DFT results

HISS predicts that the (100) surface of VRh2Ga [I4/mmm] (5.9 Å film) (remark: doubtful: it includes the strain energy of another functional's geometry) has a surface energy of 2.06 J m⁻².